Simulation summary

Formula  Symmetry  Theory  Elastic constant C44 [GPa]  Poisson's ratio (Hill average)  Longitudinal speed of sound in a polycrystal [km/s]  Transverse speed of sound in a polycrystal [km/s]  Elastic Debye temperature [K]
TaRuCo2  #139  MACE-MPA-0 (machine-learned potential)  125.1  0.318  5.343  2.762  390.3